First-principles data

MgZn3Se4 (110) surface in I-42m, top layer Zn2Se2, then MgZnSe2 and, on the other side, top layer MgZnSe2, then Zn2Se2; r2SCAN meta-GGA; mean surface energy 0.45 J/m²; mean tensile surface stress averaged over directions 0.3 N/m
Sc8As4S3 (001) surface in C2/m, top layer Sc4As3, then Sc4AsS3; r2SCAN meta-GGA; work function 3.59 eV
α-alumina in R-3c, B substituting for O; r2SCAN with HSE06 band edges (remark: further charges may be stable); emission width at 300 K (hole capture at charge +1) 0.88 eV
TlAgTe in Pnma, interstitial Ag; r2SCAN+rVV10 with HSE06 band edges; transition level above valence band (+1/0) 1.08 eV; transition level below conduction band (+1/0) 0.00 eV
NaDySe2 in R-3m, Dy-on-Na antisite defect; r2SCAN+rVV10 with HSE06 band edges (remark: further charges may be stable; 4f levels left out); transition level above valence band (+2/+1) 2.46 eV; transition level below conduction band (+2/+1) 0.16 eV; transition level above valence band (+1/0) 2.58 eV; transition level below conduction band (+1/0) 0.04 eV
NbSe2ICl in P-1; r2SCAN+rVV10; computed band gap 1.15 eV
CuZnCr4Se8 (111) surface in F-43m, top layer a half-occupied layer of Cr, then Zn; r2SCAN meta-GGA; work function 4.93 eV
Cs3TiCl6 (cesium hexachlorotitanate(III)) in C2/c, (111)-oriented surface, top layer Cs, then Cs and Cl, from the bulk band edges; r2SCAN+U+rVV10; electron affinity 2.44 eV
bixbyite In2O3 in Ia-3, Sn on In's site next to interstitial F; r2SCAN meta-GGA (remark: Sn_In–F_i(+1) is lower with its parts further apart; F_i can rearrange into a lower defect); binding energy (positive if they attract) (Sn_In(+1) + F_i(0) → Sn_In–F_i(+1)) 0.15 eV
Y4Ti3GeO14 in R-3m, Pm on Y's site, site 3a at 0 0 0, in the growth that favours it most; r2SCAN with HSE06 band edges; formation energy with Fermi level in mid gap -0.02 eV
Mn2TeSe3 in Pm; r2SCAN+rVV10; magnetisation 0.53 T; spin polarisation at Fermi level 72 %
Co0.492Rh0.508 in Fm-3m, disordered solid solution; r2SCAN meta-GGA; mean nearest neighbour distances (Co–Co) 2.58 Å; mean nearest neighbour distances (Co–Rh) 2.61 Å; mean nearest neighbour distances (Rh–Rh) 2.66 Å
α-iron tetraphosphide (010) surface, top layer a half-occupied layer of Fe, then 2 P, 2 P and Fe, from the bulk band edges; HSE06 hybrid DFT; ionization energy 5.86 eV
half-Heusler YNiBi in F-43m, (100) surface, ending in Ni over YBi, from the bulk band edges; HSE06 hybrid DFT; ionization energy 3.69 eV
TaHSe2 in R3m; r2SCAN+rVV10; energy above hull 0.0 meV/atom; cohesive energy 4.88 eV/atom; density 8.31 g/cm³; formation energy with spin-orbit coupling -0.852 eV/atom
CuAlTe2 in I-42d, Al on Te's site; r2SCAN+rVV10 with HSE06 band edges (remark: further charges may be stable); unpaired electrons (charge 0) 1; unpaired electrons (charge -1) 0.00; unpaired electrons (charge -2) 1
La4V5Si4O22 in P-1; r2SCAN+U; magnetisation 0.25 T
Sr2PO3N in Pnma, C substituting for O, 8d site (0.23, 0.53, 0.33), growth conditions most favorable to the defect; r2SCAN with HSE06 band edges; formation energy with Fermi level in mid gap 3.38 eV
CaB4S7 in Pmn21, Si substituting for B, site multiplicity 4, Wyckoff letter b, coordinates 0.12, 0.67, 0.37; HSE06 hybrid DFT; transition level above valence band (+1/-1) 2.68 eV; transition level below conduction band (+1/-1) 1.10 eV
Mg6In5Sn (011) surface in Immm, top layer a half-occupied layer of Mg, then Sn and, on the other side, top layer a half-occupied layer of Mg, then In, Mg, In, Mg, In, Mg, In, Mg and In; r2SCAN meta-GGA; mean surface energy 0.67 J/m²; mean tensile surface stress averaged over directions 0.6 N/m
Ag2BeSnS4 in I-42m, (103) surface, ending in S over Sn and, on the other side, ending in Ag over S; r2SCAN meta-GGA; mean surface energy 0.50 J/m²; mean tensile surface stress averaged over directions 0.0 N/m
Sc2.5Mn2.5Ge3 in P63/mcm, random alloy; r2SCAN meta-GGA; mixing energy 44.8 meV/atom; interaction parameter 0.287 eV per shared site; net spin moment 1.15 μB/atom; density 5.44 g/cm³; volume above Vegard's law 5.8 %
MgSiP0.233As1.767 in I-42d, disordered solid solution; HSE06 hybrid DFT; computed band gap with spin-orbit coupling 1.77 eV; computed gap bowing 0.20 eV
Sb2(SO4)3 (antimony sulfate) in P21/c, Mg substituting for Sb, Wyckoff 4e, x = 0.35, y = 0.06, z = 0.78; r2SCAN with HSE06 band edges (remark: further charges may be stable); unpaired electrons (charge 0) 1; unpaired electrons (charge -1) 0.00
Sb0.25Bi1.75Se3 in Pnma, disordered solid solution; HSE06 hybrid DFT; computed band gap with spin-orbit coupling 1.05 eV; computed gap bowing 0.24 eV; bowing with spin-orbit coupling 0.40 eV
Al2SbAs (101) surface in I-42d, top layer a half-occupied layer of Al, then As; r2SCAN+rVV10; outer atoms move out from slab middle (Al) -0.74 Å
Na2Te2O5 (sodium ditellurite) in C2/c, interstitial Te; r2SCAN with HSE06 band edges (remark: further charges may be stable); emission width at 300 K (electron capture at charge +2) 0.65 eV
InAl2As3 in Cc, As on In's site; r2SCAN+rVV10 with HSE06 band edges; emission width at 300 K (electron capture at charge +1) 0.25 eV
La12YSn3 (001) surface in P4/mmm, top layer LaSn, then 2 La, LaSn, 2 La and LaSn; r2SCAN meta-GGA; work function 2.66 eV
Cd3ZnTe4 in P-43m, Li on Zn's site, in the growth that favours it most; r2SCAN+rVV10 with HSE06 band edges; formation energy with Fermi level in mid gap 0.07 eV
Ag6PtF12 in R-3, (11-20) surface, ending in Ag over F, F, Ag and 2 F; r2SCAN meta-GGA; work function 6.36 eV
Mg3HgO4 in Cmmm, Cl on O's site, site 4i at 0 0.24 0, in equilibrium with the phases into which the crystal would decompose; r2SCAN with HSE06 band edges; formation energy with Fermi level at valence band top (charge +1) 1.70 eV; formation energy with Fermi level at valence band top (charge 0) 3.84 eV